an O vacancy near the interface of amorphous Al2O3 on amorphous SiO2, 0.6 Å into the amorphous Al2O3 from interface 1, at a site bonded to 1 Al + 1 Si
functional: DFT-HSE06
remark: one site in one model; a metastable level; this method missed its lab check; includes rebonding
Franck–Condon (vertical) transition level from charge +1 to 0, above E_v of a-Al2O3: 5.26 eV
Franck-Condon shift in the final state of the +1 → 0 charge transition: 3.23 eV
Franck–Condon (vertical) transition level from charge 0 to +1, above E_v of a-Al2O3: 0.43 eV
Franck-Condon shift in the final state of the 0 → +1 charge transition: 1.59 eV
ΔQ (+1/0): 7.2 amu^½ Å